Simulation summary

| compound | symmetry | case | functional | result |
|---|---|---|---|---|
| VWIrPt | Pmmm, No. 47 | - | DFT-r2SCAN | D_calc 17.91 g/cm3; mean nearest-neighbour distance 2.716 Å; lattice parameter along the a axis 3.817 Å; cell length b 3.866 Å; unit cell dimension c 3.909 Å; mean distance between the platinum site and the 12 closest atoms 2.732 Å |
| CuCdGaS3 | Cm, No. 8 | on the lattice of CuCdAlS3 | DFT-PBEsol | calculated band gap 0.3 eV |
| RbLiMg3O4 | Cm, No. 8 | - | DFT-HSE06 | calculated minimum direct energy gap 5.155 eV |
| Pt4NbV3 | I4/mmm | - | HSE12 | average volume per atom 14 Å³ per atom |
| In2Ga2PAs3 | P3m1 | +1.2% uniaxial strain along [0001] | DFT-PBEsol | average volume per atom 25 Å³ per atom |
| Al3InAsBi3 | Pmm2, No. 25 | - | N12 | energy of mixing ΔE_mix (reference states: Al4AsBi3 and In4AsBi3, both in space group Pmm2) 6.182 meV per atom |
| RbKPdBrCl3 | Pm, No. 6 | - | DFT-PBEsol | modulus of rigidity (Hill average) 7.53 GPa; E_Hill 18.94 GPa; highest Γ-point phonon frequency of the simulation cell 332.3 cm⁻¹; energy of mixing ΔE_mix (reference states: RbKPdBr4 and RbKPdCl4, both in space group Pmmm) 0.890 meV per atom; Poisson's ratio (Hill) 0.258; longitudinal wave velocity of the polycrystalline aggregate 2.693 km s⁻¹ |
| AgInTe2O8 | C2/m, No. 12 | -1.5% biaxial strain in the (001) plane | DFT-HSE06 | average volume per atom 17 Å³ per atom |